First-principles data

reaction Ni(iPr-dad)2* → Ni(iPr-dad)* + iPr-dad* on Ni/Si-terminated NiSi(111) precovered with 3.9 CH3 per nm², 1.54 nm² cell, iPr-dad: 1,4-diisopropyl-1,4-diazabutadiene
functional: r2SCAN+rVV10//rev-vdW-DF2
remark: the same calculation in rev-vdW-DF2 missed its lab check on clean surfaces' barriers; DFT didn't follow the whole path
activation barrier from the adsorbed reactant: 1.48 eV
energy of the transition state relative to the gas-phase reactant: 0.54 eV

elementary step Cu(CH$_{3}$CH(CH$_{2}$)CH$_{3}$)* -> Cu* + CH$_{3}$CH(CH$_{2}$)CH$_{3}$* over Al/Cu-terminated η2-CuAl(001), axis setting b < c < a
functional: RPBE//rev-vdW-DF2
activation barrier from the adsorbed reactant: 0.71 eV

the reaction H2O2* → OOH* + H* on Rh(111) precovered with 9.9 CO per nm², 1.01 nm² cell
functional: optB88-vdW//rev-vdW-DF2
remark: the same calculation in rev-vdW-DF2 missed its lab check on clean surfaces' barriers
activation barrier from the adsorbed reactant: 1.04 eV
energy of the transition state relative to the gas-phase reactant: 0.29 eV

the reaction Mo(C6H6)(CO)3* → Mo(C6H6)(CO)2* + CO* on Mo(110) precovered with 1.7 C6H6 per nm², 1.75 nm² cell
functional: rev-vdW-DF2
remark: this method missed its lab check on clean surfaces' barriers; the barrier may be too high, as the path starts above the reactants' lowest state
activation barrier from the adsorbed reactant: 0.70 eV
energy of the transition state relative to the gas-phase reactant: -4.70 eV

reaction Si3H8* → SiH3SiH2* + SiH3* on Si-terminated CoSi2(111) precovered with 0.7 iPr-dad per nm², 1.49 nm² cell, iPr-dad: 1,4-diisopropyl-1,4-diazabutadiene
functional: RPBE//rev-vdW-DF2
remark: the reactant is unbound in this method, so this means little
activation barrier from the adsorbed reactant: 1.06 eV

reaction Hf(CH3O)(MeCp)2(CH3)(NH2)* → Hf(CH3O)(MeCp)2(CH3)* + NH2* on Hf/N-terminated HfN(100)
functional: RPBE//rev-vdW-DF2
activation barrier from the adsorbed reactant: 0.81 eV

reaction Ti(C6H6)2* → Ti(cyclo[CCHCHCHCHCH])(C6H6)* + H* on Si-terminated C54-TiSi2(111) precovered with 8.8 Cl per nm², simulation cell of 1.82 nm² in the surface plane
functional: optB88-vdW//rev-vdW-DF2
remark: the same calculation in rev-vdW-DF2 missed its lab check on clean surfaces' barriers; the surface itself rearranges; an adsorbed state may be short-lived; the layer has a lower arrangement that the search missed; the barrier may be far too high, as the path may not begin at the reactant's lowest pose; the layer rearranges into a higher form than its reference, and a lower one may exist; may include a further rebuilding of the surface; only an estimate, as no saddle converged
activation barrier from the adsorbed reactant: 1.11 eV

CH$_{3}$C(CH$_{2}$)CH$_{3}$* → CH$_{3}$C(CH$_{2}$)CH$_{2}$* + H* on Al/Cu-terminated θ-CuAl$_{2}$(101)
functional: RPBE//rev-vdW-DF2
remark: the reactant is unbound in this method, so this means little
activation barrier from the adsorbed reactant: 0.78 eV

Ru(dmbd)(CO)$_{3}$* → Ru(CH$_{3}$C(CH)C(CH$_{2}$)CH$_{3}$)(CO)$_{3}$* + H* step on a ruthenium(0001) surface precovered with 7.5 NH per nm², 1.59 nm² cell, dmbd: 2,3-dimethylbutadiene
functional: r2SCAN+rVV10//rev-vdW-DF2
remark: the same calculation in rev-vdW-DF2 missed its lab check on clean surfaces' barriers; a ligand is bound by another atom than usual; the layer has a lower arrangement that the search missed
activation barrier from the adsorbed reactant: 1.19 eV

Al–ligand bond scission on Al-terminated NiAl(100) (Al(CH$_{3}$CH(CH$_{2}$)CH$_{3}$)(CH$_{2}$CHCH$_{2}$)* → Al(CH$_{2}$CHCH$_{2}$)* + CH$_{3}$CH(CH$_{2}$)CH$_{3}$*)
functional: r2SCAN+rVV10//rev-vdW-DF2
remark: the same calculation in rev-vdW-DF2 missed its lab check
activation barrier from the adsorbed reactant: 1.04 eV

transfer of one CH$_{3}$ group from adsorbed Al(Me-amd)(CH$_{3}$)$_{2}$ to the Al/Ru-terminated RuAl(110) surface to leave adsorbed Al(Me-amd)(CH$_{3}$), Me-amd: N,N'-dimethylacetamidinate
functional: rev-vdW-DF2
remark: this method missed its lab check
activation barrier from the adsorbed reactant: 0.17 eV
energy of the transition state relative to the gas-phase reactant: -1.92 eV

MoI$_{4}$* dissociation to MoI$_{3}$* + I* over Si-precovered, Si-terminated Mo$_{3}$Si(110) (8.9 adatoms/nm²), simulation cell of 1.35 nm² in the surface plane
functional: rev-vdW-DF2
remark: this method missed its lab check on clean surfaces' barriers
activation barrier from the adsorbed reactant: 0.13 eV
energy of the transition state relative to the gas-phase reactant: -2.73 eV
energy of the transition state less that on the clean surface, both relative to the gas: 1.05 eV

reaction Ni(CH2CHCH2)2* → Ni(CH2CHCH2)* + CH2CHCH2* on Ni-terminated δ-Ni2Si(100) (axes b < a < c) precovered with 2.9 CH2CHCH2 per nm², simulation cell of 1.05 nm² in the surface plane
functional: RPBE//rev-vdW-DF2
remark: the saddle has no imaginary mode on a rigid slab; the reactant is unbound in this method, so this means little
activation barrier from the adsorbed reactant: 0.98 eV

the reaction Si2Cl6* → SiCl2SiCl3* + Cl* on Si-terminated NiSi2(111) precovered with 7.8 Cl per nm², 1.15 nm² cell
functional: optB88-vdW//rev-vdW-DF2
remark: the same calculation in rev-vdW-DF2 missed its lab check on clean surfaces' barriers; the surface itself rearranges; the layer rearranges into a higher form than its reference, and a lower one may exist; the saddle is mainly another motion than the bond's breaking
activation barrier from the adsorbed reactant: 3.04 eV
energy of the transition state relative to the gas-phase reactant: 2.50 eV
energy of the transition state less that on the clean surface, both relative to the gas: 2.52 eV

Cl transfer to the surface (TaCl$_{5}$* → TaCl$_{4}$* + Cl*) on the Si-terminated TaSi$_{2}$(10-12) slab with a preadsorbed H layer of 13.8 atoms nm⁻², simulation cell of 1.53 nm² in the surface plane
functional: optB88-vdW//rev-vdW-DF2
remark: the same calculation in rev-vdW-DF2 missed its lab check on clean surfaces' barriers; the surface itself rearranges
activation barrier from the adsorbed reactant: 0.94 eV

the reaction SiF* → F* + Si* on Si-terminated tetragonal WSi2(112) precovered with 12.1 O per nm², 1.24 nm² cell
functional: RPBE//rev-vdW-DF2
remark: the surface itself rearranges; the layer rearranges into a higher form than its reference, and a lower one may exist; an adsorbed state may be short-lived; may include a further rebuilding of the surface
activation barrier from the adsorbed reactant: 0.59 eV

SiCl$_{4}$* → SiCl$_{3}$* + Cl* step on Si-terminated t-MoSi$_{2}$(112) at a CO precoverage of 8.1 nm⁻², simulation cell of 1.24 nm² in the surface plane
functional: RPBE//rev-vdW-DF2
remark: the surface itself rearranges; the layer rearranges into a lower form than its reference; an adsorbed state may be short-lived; the layer has a lower arrangement that the search missed; counts from the reactant's rearranged layer; the top may be too high, as its layer is in a higher form than the reactant's; may include a further rebuilding of the surface; the reactant is unbound in this method, so this means little
activation barrier from the adsorbed reactant: 1.50 eV

AlH(CH$_{3}$)$_{2}$(ad) → Al(CH$_{3}$)$_{2}$(ad) + H(ad) on Al/Ir-terminated IrAl(110) precovered with CH$_{2}$CHCH$_{2}$ at 2.9 × 10¹⁴ cm⁻², simulation cell of 1.02 nm² in the surface plane
functional: optB88-vdW//rev-vdW-DF2
remark: the same calculation in rev-vdW-DF2 missed its lab check on clean surfaces' barriers; an earlier saddle may be higher
activation barrier from the adsorbed reactant: 1.21 eV
reverse activation barrier from the separately adsorbed products: 1.27 eV
energy of the transition state relative to the gas-phase reactant: -1.60 eV

reaction Ir(EtCp)(cod)* → Ir(cod)* + (EtCp)* on Ir(211) precovered with 5.5 H per nm², 1.82 nm² cell, cod: 1,5-cyclooctadiene
functional: optB88-vdW//rev-vdW-DF2
remark: the same calculation in rev-vdW-DF2 missed its lab check on clean surfaces' barriers; an adsorbate's ring lies on the surface, and has nearly left its metal; the barrier may be far too high, as the path may not begin at the reactant's lowest pose; DFT didn't follow the whole path
activation barrier from the adsorbed reactant: 2.22 eV

NH(ads) → H(ads) + N(ads) on Si-terminated HfSi(210) in the b < c < a axis setting
functional: RPBE//rev-vdW-DF2
activation barrier from the adsorbed reactant: 1.68 eV

COOH* → CO$_{2}$* + H* step on Al-terminated D0₂₃-ZrAl$_{3}$(110)
functional: RPBE//rev-vdW-DF2
activation barrier from the adsorbed reactant: 1.39 eV

the reaction (CH3)3CNH2* → CH3C(CH2)(CH3)NH2* + H* on Co(0001)
functional: r2SCAN+rVV10//rev-vdW-DF2
remark: the same calculation in rev-vdW-DF2 missed its lab check
activation barrier from the adsorbed reactant: 0.93 eV
energy of the transition state relative to the gas-phase reactant: -0.35 eV

dissociation of adsorbed Zn(C$_{2}$H$_{5}$)F into adsorbed Zn(C$_{2}$H$_{5}$) and F on Pt(111)
functional: rev-vdW-DF2
remark: this method missed its lab check
activation barrier from the adsorbed reactant: 0.33 eV
energy of the transition state relative to the gas-phase reactant: -0.82 eV

elementary step Mo(NH$_{2}$)(PF$_{3}$)$_{5}$* → Mo(NH$_{2}$)(PF$_{3}$)$_{4}$* + PF$_{3}$* on the Mo/N termination of β-Mo$_{2}$N(001)
functional: rev-vdW-DF2
remark: this method missed its lab check
activation barrier from the adsorbed reactant: 0.74 eV

CH$_{3}$N(CH$_{3}$)CH$_{2}$CH$_{2}$(ads) → N(CH$_{3}$)$_{2}$(ads) + C$_{2}$H$_{4}$(ads) on Ni$_{2}$Al$_{3}$(10-11) with Al termination
functional: rev-vdW-DF2
remark: this method missed its lab check
activation barrier from the adsorbed reactant: 1.24 eV

the reaction TaCp2* → Ta(Cp)* + (Cp)* on N-terminated ε-TaN(10-11)
functional: optB88-vdW//rev-vdW-DF2
remark: the same calculation in rev-vdW-DF2 missed its lab check; only an estimate, as no saddle converged
activation barrier from the adsorbed reactant: 0.97 eV

I transfer to the surface (AlI$_{3}$* → AlI$_{2}$* + I*) on the Al-terminated Al$_{3}$Ta(110) slab with a preadsorbed Ta layer of 17.9 atoms nm⁻², simulation cell of 1.4 nm² in the surface plane
functional: RPBE//rev-vdW-DF2
remark: an adsorbed state may be short-lived; it may split as it lands; further bonds break past the saddle
activation barrier from the adsorbed reactant: 0.06 eV

the reaction MoCp2* → Mo(Cp)* + (Cp)* on Si-terminated Mo5Si3(110)
functional: optB88-vdW//rev-vdW-DF2
remark: the same calculation in rev-vdW-DF2 missed its lab check; the barrier may be far too high, as the path may not begin at the reactant's lowest pose; the saddle is mainly another motion than the bond's breaking
activation barrier from the adsorbed reactant: 1.07 eV